We ran r2SCAN + Kubo-Greenwood on PBEsol geometries on vacancies created by randomly removing Al atoms in Al₃Ru₂ (I4/mmm, #139) (3.0 defects per 100 lattice sites, i.e. 5% of the Al sublattice, static lattice, directionally averaged) (remark: not checked against measurements; over 15% unsure, as the sampled cells differ) and found that its residual resistivity is 55.5 μΩ cm and its residual resistivity per defect concentration is 18 μΩ cm per % of sites.

When randomly placed interstitial N atoms in Ir (Fm-3m) (5.8 per 100 lattice sites, atoms at rest, averaged over directions) is calculated with PBEsol + Kubo-Greenwood (remark: not checked against measurements), the residual resistivity is 24.2 μΩ cm and the residual resistivity per defect concentration is 4.2 μΩ cm per % of sites.